Calculated properties

| formula | symmetry | system | method | defect formation energy E^f for a mid-gap Fermi level [eV] |
|---|---|---|---|---|
| Pb3ZrTi2O9 | Cm, No. 8 | antisite Pb on the Zr sublattice (Pb_Zr), at the chemical potential limit most favorable to the defect | r2SCAN with HSE06 band edges | 0.88 |
| Sm2O2(CN2) | P-3m1, No. 164 | antisite N on the O sublattice (N_O), at the chemical potential limit most favorable to the defect | r2SCAN with HSE06 band edges | 1.14 |